We ran PBEsol, for the best-conducting or the mean polarisation on MgCuSn (space group F-43m) (wavelength: 633, thickness: 10) and found that its first plasmon energy E<sub>p</sub> (best-conducting or mean polarisation) is 1.83 eV.
We ran r2SCAN, from the optical spectrum on lanthanum aluminum iodide (La<sub>3</sub>Al<sub>2</sub>I<sub>4</sub>) (space group P-3m1, no. 164) and found that its Drude plasma frequency is 2.29 eV.
We ran r2SCAN on NaFe(SeO<sub>3</sub>)<sub>2</sub> (space group P-3m1, no. 164) and found that its formation energy from the elements is -1.22 eV atom⁻¹.
We ran HSE06 on lithium titanium niobium oxide (LiTiNbO<sub>5</sub>) (space group Cmc2<sub>1</sub>, no. 36) and found that its calculated band gap is 4.39 eV.
We ran HSE06 on FeAlBP<sub>3</sub>O<sub>12</sub> (space group P6<sub>3</sub>, no. 173) (temperature: 300) and found that its proportion of heat-carrying phonon scattering due to 4-phonon interactions at room temperature (Peierls-Boltzmann equation, HSE06 hybrid functional) is 17.4 % and its phonon MFP at 50% of cumulative κ<sub>L</sub> at room temperature from the HSE06 Boltzmann transport equation is 49.3 nm.
We ran r2SCAN on BaPO3F (space group Pnma) and found that its net magnetic moment μ is 0.00 μ_B/atom.
When the (10-17) facet of ilmenite-type magnesium metagermanate is calculated with r2SCAN, the specific surface energy is 1.31 J m⁻².
We ran r2SCAN+rVV10 on silver oxide (Ag<sub>3</sub>O) (space group P-31m, no. 162) and found that its formation energy from the elements is -0.14 eV atom⁻¹.
When lead hafnium tin oxide (Pb<sub>10</sub>Hf<sub>3</sub>Sn<sub>7</sub>O<sub>30</sub>) (space group R3, no. 146) is calculated with r2SCAN+rVV10, the G is 68 GPa and the modulus of elasticity in tension is 176 GPa.
We ran r2SCAN, with independent particles on MgHfPt2Sb2 (space group I-42d) and found that its extinction coefficient k of the film at 365 nm is 2.24 and its refractive index n of the film at 365 nm is 3.52.
We ran r2SCAN+D4 on Ac2HPO2 (space group Cmcm) and found that its bulk modulus B<sub>0</sub> is 86 GPa.
We ran HSE06 on GaPSe<sub>4</sub> (space group P-42c, no. 112) and found that its calculated direct gap E<sub>g</sub>^dir is 2.48 eV.